Simulation summary

crystal	case	functional	remark	average high-frequency dielectric constant ε∞
ZrO₂, tetragonal, S.G. P42/nmc, cation sites 6.25% Ga and 6.25% Ta	σ = 0, single SQS configuration, Zr₂₈Ga₂Ta₂O₆₄	r²SCAN	not checked against measurements; the tetragonal cell is distorted, and is tetragonal only on average; the cell is held, and may deform if free	5.01
HfO₂:Si (9.38 cat%) in the monoclinic P21/c phase	σ = 0, single SQS configuration, Hf₂₉Si₃O₆₄	r2SCAN+rVV10	not checked against measurements; the monoclinic phase is strongly distorted	4.46
monoclinic (P21/c) HfO2 with Nb on 6.25% of the cation sites and N on 3.12% of the anion sites	stress-free, one quasi-random Hf30Nb2O62N2 cell	LDA	not checked against measurements	5.22
tetragonal polymorph of HfO₂ (P42/nmc) with silicon replacing 6.25% of the host cations	σ = 0, single SQS configuration, Hf₃₀Si₂O₆₄	r2SCAN+rVV10	not checked against measurements; the tetragonal cell is distorted, and is tetragonal only on average; the cell is held, and may deform if free	4.65